{"formula": "amorphous InGaZnO4 of low density (5.24 g/cm³)", "case": "O atom (bonded to 2 In and 2 Zn; 3.84 Å from the defect) at an O vacancy holding two H (charge +2; as one H on metal and a hydroxyl; the missing O was bonded to 2 Ga and 1 Zn; nearest metals Ga at 1.9 Å, Ga at 1.9 Å, Zn at 2.6 Å, In at 3.6 Å and Ga at 3.8 Å)", "xc": "HSE06 on r²SCAN geometries", "remark": "such values missed their lab check; a learned potential made the glass", "C_Q (e²qQ/h) of ¹⁷O [MHz]": -1.42}
{"formula": "amorphous In-Zn oxide (In:Zn = 1:3)", "case": "O atom (bonded to 2 In and 2 Zn at 1.93 to 2.16 Å), defect-free, quenched sample 2", "xc": "HSE06 on r²SCAN geometries", "remark": "such values missed their lab check; a learned potential made the glass", "C_Q (e²qQ/h) of ¹⁷O [MHz]": -1.53}
{"formula": "a-InGaZnO (In:Ga:Zn = 1:1:4)", "case": "O atom (bonded to 2 In and 2 Zn; 2.90 Å from the defect) at an O vacancy holding one H (charge +1; as H on metal; the missing O was bonded to 4 Zn; nearest metals Zn at 2.1 Å, Zn at 2.3 Å, Zn at 2.4 Å, Zn at 2.6 Å and Zn at 3.3 Å)", "xc": "HSE06 on r²SCAN geometries", "remark": "such values missed their lab check; a learned potential made the glass; includes a lasting rearrangement of the glass", "C_Q (e²qQ/h) of ¹⁷O [MHz]": -2.56}
{"formula": "a-InGaZnO (In:Ga:Zn = 1:4:1)", "case": "O atom (bonded to 1 In and 2 Ga; 3.11 Å from the defect) at an O vacancy holding one H (charge -1; as H on metal; the missing O was bonded to 1 In and 2 Ga; nearest metals Ga at 1.7 Å, In at 1.8 Å, Ga at 2.3 Å, Ga at 3.2 Å and Ga at 3.3 Å)", "xc": "LAK on r²SCAN geometries", "remark": "such values missed their lab check; a learned potential made the glass; metals trap two of the electrons, and in HSE06 such forms are almost never as stable as charge +1", "C_Q (e²qQ/h) of ¹⁷O [MHz]": 3.75}
{"formula": "amorphous In-Ga-Zn oxide (In:Ga:Zn = 1:3:6)", "case": "O atom (bonded to 2 Ga and 2 Zn at 1.87 to 2.13 Å), defect-free, quenched sample 1", "xc": "HSE06 on r²SCAN geometries", "remark": "such values missed their lab check; a learned potential made the glass", "C_Q (e²qQ/h) of ¹⁷O [MHz]": 4.32}
{"formula": "amorphous In-Ga-Zn oxide (In:Ga:Zn = 1:2:1)", "case": "O atom (bonded to 2 In and 2 Ga; 2.57 Å from the defect) at an O vacancy (charge 0; the missing O was bonded to 3 In and 1 Ga; nearest metals In at 1.3 Å, Ga at 2.0 Å, In at 2.4 Å, In at 2.5 Å and Zn at 3.1 Å)", "xc": "r2SCAN meta-GGA", "remark": "such values missed their lab check; a learned potential made the glass", "C_Q (e²qQ/h) of ¹⁷O [MHz]": 1.93, "asymmetry parameter of the nuclear quadrupole interaction": 0.19}
{"formula": "a-InGaZnO (In:Ga:Zn = 2:1:1)", "case": "O atom (bonded to 1 In and 2 Ga; 2.92 Å from the defect) at interstitial H (charge -1; as H on metal; nearest metals Zn at 1.6 Å, In at 2.1 Å, Ga at 2.7 Å, Zn at 2.8 Å and In at 3.2 Å)", "xc": "HSE06 on r²SCAN geometries", "remark": "such values missed their lab check; a learned potential made the glass; usually not the lowest form at this charge", "C_Q (e²qQ/h) of ¹⁷O [MHz]": 5.84}
{"formula": "In-Ga-O in the amorphous phase (In:Ga at. ratio 1:2)", "case": "O atom (bonded to 2 In and 1 Ga; 2.54 Å from the defect) at an O vacancy holding two H (charge 0; as two H on metals; the missing O was bonded to 1 In and 2 Ga; nearest metals Ga at 1.9 Å, In at 2.4 Å, In at 3.1 Å, Ga at 3.3 Å and Ga at 3.4 Å)", "xc": "HSE06 on r²SCAN geometries", "remark": "such values missed their lab check; a learned potential made the glass; includes a lasting rearrangement of the glass", "C_Q (e²qQ/h) of ¹⁷O [MHz]": 3.89}